Ba3GeS4O [R3m]; MACE-MPA-0 (machine-learned potential); transverse speed of sound in a polycrystal: 2.011 km/s; elastic Debye temperature: 217.7 K
ScPb2TaO6 [Amm2]; PBEsol; transverse speed of sound in a polycrystal: 2.426 km/s; elastic Debye temperature: 338.3 K
Ca2NiAuIn4 [Amm2]; MACE-MPA-0 (machine-learned potential); transverse speed of sound in a polycrystal: 1.821 km/s; elastic Debye temperature: 212.1 K
Nb6Mn4CoPd [I4/mmm]; PBEsol; transverse speed of sound in a polycrystal: 2.765 km/s; elastic Debye temperature: 381.4 K
Sn5Ge4Si3 [Cm]; PBEsol; transverse speed of sound in a polycrystal: 2.427 km/s; elastic Debye temperature: 269.4 K
Cu2HgSiSTeSe2 [Cm]; PET-OMat-S (machine-learned potential); transverse speed of sound in a polycrystal: 1.991 km/s; elastic Debye temperature: 231.6 K
Ca4Zn2Ni3Ru [Cm]; PET-OMat-S (machine-learned potential); transverse speed of sound in a polycrystal: 2.433 km/s; elastic Debye temperature: 300.2 K
Fe2Co2Ni3Pt [Fmmm]; PET-OMat-S (machine-learned potential); transverse speed of sound in a polycrystal: 3.008 km/s; elastic Debye temperature: 438.8 K
ZrSn3O8 [Immm]; PET-OMAD-S (machine-learned potential); transverse speed of sound in a polycrystal: 2.999 km/s; elastic Debye temperature: 435.0 K
La3YRh4 [Cm]; MACE-MPA-0 (machine-learned potential); transverse speed of sound in a polycrystal: 1.606 km/s; elastic Debye temperature: 188.7 K
CsRbK2Br4 [P2/m]; HSE06; transverse speed of sound in a polycrystal: 1.477 km/s; elastic Debye temperature: 141.5 K
In4Ge2TeS [I-4]; PBEsol; transverse speed of sound in a polycrystal: 1.925 km/s; elastic Debye temperature: 206.7 K
YSc3C2 [R-3m]; HSE06; transverse speed of sound in a polycrystal: 3.801 km/s; elastic Debye temperature: 470.7 K
Ca2PN3 [Cmc21]; PBEsol; transverse speed of sound in a polycrystal: 4.260 km/s; elastic Debye temperature: 593.2 K
Cr2Fe3CoGa2C2 [Fmmm]; SevenNet-0 (machine-learned potential); transverse speed of sound in a polycrystal: 2.847 km/s; elastic Debye temperature: 428.6 K
Cu2CdSnSe3S [Cm]; MACE-MPA-0 (machine-learned potential); transverse speed of sound in a polycrystal: 1.853 km/s; elastic Debye temperature: 213.7 K
Pd6Pt2Ag [Immm]; SevenNet-l3i5 (machine-learned potential); transverse speed of sound in a polycrystal: 1.916 km/s; elastic Debye temperature: 256.6 K
Nb2VIr [Ama2]; PET-MAD-S 1.6 (machine-learned potential); transverse speed of sound in a polycrystal: 2.762 km/s; elastic Debye temperature: 365.0 K
ordered AlP0.5As0.5 [Pmn21]; PBEsol; transverse speed of sound in a polycrystal: 3.723 km/s; elastic Debye temperature: 443.0 K
Li2ThGeSe3S [Pm]; PBEsol; transverse speed of sound in a polycrystal: 2.039 km/s; elastic Debye temperature: 241.0 K
Mn3ZnO4 [P-43m]; PET-OMat-S (machine-learned potential) (remark: not the ground state); transverse speed of sound in a polycrystal: 2.608 km/s; elastic Debye temperature: 365.5 K
B2NP [P-4m2]; GFN1-xTB (tight binding); transverse speed of sound in a polycrystal: 7.823 km/s; elastic Debye temperature: 1240 K
Pb5SnTe6 [C2/m]; PBEsol; transverse speed of sound in a polycrystal: 1.861 km/s; elastic Debye temperature: 191.5 K
Li2AlCoO4 [P2/m]; N12; transverse speed of sound in a polycrystal: 4.994 km/s; elastic Debye temperature: 829.1 K